r2SCAN run on amorphous multicomponent oxide with In, Ga and Zn cations in a mole ratio of 5:1:6, O atom (neighbours Zn at 2.06 Å (which has 4 O), In at 2.09 Å (4 O), In at 2.12 Å (5 O); 2.04 Å from the defect) at an O vacancy (charge +2; the missing O was bonded to 4 In; nearest metals In at 1.8 Å, In at 2.2 Å, In at 2.2 Å, In at 2.8 Å and In at 3.6 Å) (remark: such values missed their lab check; a learned potential made the glass; includes a lasting rearrangement of the glass) finished: ¹⁷O quadrupole coupling C_Q (eQV_zz/h) = 5.41 MHz, EFG asymmetry parameter η = 0.36
ωB97M-V//PBE0-D3(BJ) run on the gas-phase reaction Ge(NMe2)2(OH)2 → Ge(NMe2)2(OH) + OH (remark: not checked against measurements) finished: bond dissociation enthalpy at 298 K = 430.6 kJ mol⁻¹, reaction Gibbs free energy at 298 K and 1 bar = 383 kJ mol⁻¹, reaction Gibbs free energy at 500 K and 1 bar = 349 kJ mol⁻¹, reaction Gibbs free energy at 700 K and 1 bar = 315 kJ mol⁻¹